First-principles data

DFT (PBEsol) run on Au3V2N in P-3m1 finished: ρ = 14.35 g cm⁻³, signed distance to the hull of all other phases (positive above) = 27 meV/atom, D(EF) = 0.48 per eV per atom